Computed values

compound	space group	case	method	remark	result
non-crystalline HfO2 with 6.7 surface OH groups per square nanometer	-	inhibitor layer of trimethylamine (bound by NMe3 → NMe3*), 1.19 nm² supercell	rev-vdW-DF2//r2SCAN+rVV10	r2SCAN+rVV10 missed its lab check on layers' densities and losses; one more molecule would fit; one patch of a glass that a learned potential made; this layer may not form	saturation density of molecules, until sites are exhausted or further molecules bind over 0.5 eV more weakly than the first 2.5 molecules per nm²
a-InGaZnO (In:Ga:Zn = 3:1:2)	-	O atom (bonded to 1 In, 1 Ga and 2 Zn; 2.71 Å from the defect) at an O vacancy holding one H (charge +1; as H on metal; the missing O was bonded to 3 In; nearest metals In at 2.1 Å, In at 2.2 Å, In at 2.6 Å, Zn at 3.3 Å and Zn at 3.5 Å)	DFT-r2SCAN	not checked against measurements; a learned potential made the glass; without the cell's charged background, about 0.2 eV higher per unit of positive charge; with the core hole its sign may differ	initial-state O 1s core-level binding energy shift relative to the O average in the defect-free film 0.66 eV; change in the atom's initial-state O 1s binding energy on introducing the defect 0.01 eV
a-InGaZnO4 model prepared by cooling at 270 K/ps	-	O atom (neighbours Ga at 1.84 Å (which has 4 O), In at 2.07 Å (5 O), In at 2.17 Å (5 O)), pristine structure from quench run 1	DFT-r2SCAN	not checked against measurements; a learned potential made the glass	initial-state O 1s core-level binding energy shift relative to the O average in the defect-free film -0.11 eV
β-Si3N4	P63/m	interstitial H, net spin 0 μB at charge +1 and 1 μB at charge 0, in a metastable form at charge 0	HISS	one charge is never the lowest (negative U); from an extrapolated curve; such barriers missed their lab check, and real ones can be far lower	ΔE_b for electron capture, q = +1 (classical, from potential energy curves along the configuration coordinate) 0.06 eV; Marcus barrier for electron capture in charge state +1 0.12 eV
non-crystalline SiO2 with 4.1 surface OH groups per square nanometer	-	HfCl4 adsorbed on a full inhibitor layer of trimethoxy(phenyl)silane (bound by SiPh(OMe)3 + H* → SiC8H11O2* + CH4O; 2.1 per nm²), 1.45 nm² supercell	transition-state theory on r2SCAN+rVV10	not checked against measurements; one patch of a glass that a learned potential made; the slab has a lower form; with estimated vibrations	Arrhenius activation energy for molecular desorption (250 °C) 1.47 eV; log10(ν_des / s⁻¹) for desorption of the intact molecule at 250 °C 18.8; log10(k_des/s⁻¹) for molecular desorption at 150 °C 1.3; log10(k_des/s⁻¹) for molecular desorption at 250 °C 4.6; log10(k_des/s⁻¹) for molecular desorption at 350 °C 6.9
amorphous In-Zn oxide (In:Zn = 1:5)	-	In atom (bonded to 5 O; 3.13 Å from the defect) at interstitial H (charge +1; as a hydroxyl; nearest metals Zn at 2.4 Å, Zn at 2.4 Å, Zn at 2.6 Å, Zn at 2.7 Å and Zn at 2.7 Å)	LAK on r2SCAN geometries	such values missed their lab check, which had only other elements; a learned potential made the glass	¹¹⁵In quadrupolar coupling constant C_Q 167 MHz
Al(CH3) + H → Al + CH4 (all species adsorbed on Ru(10-11))	-	-	rev-vdW-DF2	this method puts whole depositions too far uphill	ΔE_r (each adsorbed species calculated separately) 0.49 eV
Ga1 N1	-	complex of a F atom occupying a N lattice site and a missing Ga atom, charge -1, atom: F with 3 Ga at 2.06 to 2.09 Å, part of the defect	DFT-r2SCAN	-	ground-state q_Bader(F) -0.80 e
CHF3 on a free-standing MoS2 monolayer	-	molecularly adsorbed at 0.72 per nm²	r2SCAN+rVV10	-	shortest nonbonded distance from H of the adsorbed species to S of the substrate surface 3.08 Å; largest Δr(C–F) upon adsorption 0.002 Å; largest Δr(C–H) upon adsorption 0.001 Å
h-BN	-	vanadium atom occupying a B lattice site, using elemental reference phases for the atomic chemical potentials	rev-vdW-DF2 with HSE06 band edges	not converged with the cell's size; not checked against measurements	formation energy ΔE_f with the Fermi level at the center of the bandgap 4.41 eV; most stable charge state with the Fermi level at midgap 0.00 e
zinc-blende GaAs	F-43m	interstitial Mg, in the lowest form on its migration path	DFT-HSE06	a rival form or path lies close; the same calculation in r2SCAN missed its lab check	relaxation volume of the defect with charge +2, electron chemical potential at the VBM 21.1 Å3; ΔV_rel (q = +2, E_F = E_C) 58.6 Å3
Mn_Al at the Σ5 (310)[001] STGB of CsCl-type RuAl	-	substitutional at an Al site 0.9 Å from the GB plane, one solute per 0.84 nm²	DFT-r2SCAN	not checked against measurements	segregation energy relative to a substitutional site in bulk RuAl (negative = favorable segregation) 0.26 eV
Ir atom occupying an W site in amorphous WN	-	average over sites	RPBE on r2SCAN geometries	not checked against measurements; a learned potential made the glass; some hops differ from the host atom's; only 2 sites gave a value; sites were chosen for an easy hop of the host's atom	binding energy of the solute–V_W pair at neighbouring sites (positive = bound) 0.23 eV; vacancy-mechanism activation energy referenced to W self-diffusion, ΔE_m − E_b with E_b positive for attraction -0.26 eV
hydrogenated amorphous silicon carbonitride (SiCN:H) with 39% H (modelled as Si36N22C28H54)	-	reaction Si-CH3 + H2 → Si-H + CH4 of one molecule with one Si-CH3 bond, at one 1.85 Å bond picked for a low product, with the attacked Si bonded to 2 N and 2 C, and the leaving C to 3 H and 1 Si at angles of 108°, 110° and 114° to the bond, with the molecule beside it, before it reacts	r2SCAN+rVV10	the glass is a bond-switching model	Bader charge on Si at the site of attack 2.96 e; AIM charge on the departing carbon atom -0.77 e; Bader charge on the attacking H atom of the molecule -0.01 e; partial charge (Bader) on the transferred H 0.00 e
CH2CH* dissociation into CH2* and CH* on Mo(110)	-	-	RPBE//rev-vdW-DF2	not checked against measurements	ΔE_r (each adsorbed species calculated separately) -0.40 eV
a-InGaZnO (In:Ga:Zn = 1:3:2)	-	O atom (bonded to 1 In, 1 Ga and 1 Zn at 1.84 to 2.05 Å), pristine structure from quench run 5	DFT-r2SCAN	such values missed their lab check; a learned potential made the glass; the sign means little, as η is near 1	¹⁷O quadrupole coupling constant (C_Q) 4.63 MHz; quadrupole asymmetry parameter η 0.90
gaseous InMe3(PMe3)	-	name: trimethyl(trimethylphosphine)indium	ωB97M-V//ωB97X-D3(BJ)	not checked against measurements	vertical IP 8.24 eV; adiabatic IE 7.21 eV
the gas-phase dissociation YOF → YO + F	-	-	B2GP-PLYP-D3(BJ)//ωB97X-D3(BJ)	not checked against measurements	bond dissociation energy D_0 5.85 eV
solid Ga(C9H22N3Si)(Me)2 (C9H22N3Si has SMILES [CH2-][Si](C)(C)C1N(C)CN(C)CN1C)	-	molecular crystal, space group P21/c, 4 formula units per primitive cell	r2SCAN+rVV10//rev-vdW-DF2	the same calculation in rev-vdW-DF2 missed its lab check on differences between like compounds	vibrationless sublimation energy Δ_subE at 0 K 116.6 kJ mol⁻¹; latent heat of sublimation at 298 K, estimated by subtracting 2RT from the static energy 111.6 kJ mol⁻¹
amorphous indium-zinc oxide (1:1 In:Zn)	-	Zn atom (bonded to 4 O at 1.90 to 2.04 Å), pristine structure from quench run 1	LAK on r2SCAN geometries	such values missed their lab check; a learned potential made the glass	QCC C_Q for Zn-67 -25.3 MHz
gaseous InMe2(nPr)	-	name: dimethyl(propyl)indium	ωB97X-D3(BJ)	-	In–C distance (center to ligand) 2.159 Å; minimum bond angle θ(C–In–C) 119 deg; maximum C-In-C angle 122 deg
3C-SiC (F-43m) with In on 1.56% of the Si sites (7.6×10²⁰ cm⁻³)	-	periodic array of neutral dopants, at the undoped r2SCAN lattice, no spin-orbit coupling	TASK on r2SCAN geometries	not checked against measurements; its carriers are neither clearly free nor bound; the valence band edge is ill-defined	doping-induced energy shift of the lowest VBM sublevel, minority spin -0.181 eV; VBM spectral weight in the lowest of its split levels (minority spin) 51 %; ΔE on doping, 2nd-lowest split VBM level (minority spin) 0.261 eV; spectral weight of the 2nd-lowest sublevel of the split VB edge for minority spin 46 %
a-InGaZnO (In:Ga:Zn = 2:2:1)	-	O atom (bonded to 1 In and 2 Ga; 2.80 Å from the defect) at interstitial H (charge -1; as a hydroxyl; nearest metals Ga at 2.4 Å, In at 2.6 Å, In at 2.6 Å, In at 2.6 Å and In at 2.9 Å)	LAK on r2SCAN geometries	such values missed their lab check; a learned potential made the glass; it may ionize in a larger cell; metals trap two of the electrons, and in HSE06 such forms are almost never as stable as charge +1	¹⁷O quadrupole coupling constant (C_Q) 4.35 MHz
ionization equilibrium [As(OH)2(H2O)]⁺ ⇌ H⁺ + [As(OH)3] in aqueous media	-	-	PBE0-D3(BJ)/SMD//B3LYP-D4 with no outer waters and a literature proton hydration energy	the same calculation in ωB97M-V/SMD missed its lab check; the method's mean absolute error on like measurements is 4.1 log units	pKa value at 25 °C -8.5